First-principles data

Task: estimate the r2SCAN on HSE06 geometries result for fluorine incorporated on the oxygen sublattice adjacent to zirconium incorporated on the silicon sublattice in low quartz (silica) (q = 0, S = 1/2, approximately C1 symmetry) (remark: this charge is never the stable one).
Answer: net spin magnetization summed over all F sites 0.10 electrons, net spin magnetization summed over all O sites 0.23 electrons, net spin magnetization summed over all Si sites 0.19 electrons and net spin magnetization summed over all Zr sites 0.47 electrons

Task: estimate the HSE06 result for fluorine incorporated on the nitrogen sublattice adjacent to zinc incorporated on the gallium sublattice in hexagonal gallium nitride (q = 0, S = 1/2, approximately C1 symmetry) (remark: this charge is never the stable one).
Answer: net spin magnetization summed over all F sites 0.13 electrons, net spin magnetization summed over all Ga sites 0.50 electrons, net spin magnetization summed over all N sites 0.34 electrons and net spin magnetization summed over all Zn sites 0.03 electrons